Within r2SCAN ΔSCF on r2SCAN+rVV10 geometries, bare θ-TaN(0001), ending in Ta (remark: its lab check passed, but had no case like this; its calibration, in a metal, may not carry over) is found to have a tantalum 4f7/2 photoemission binding energy Eb of the bulk interior line, on a Fermi-referenced scale anchored to one measured line of 23.52 eV.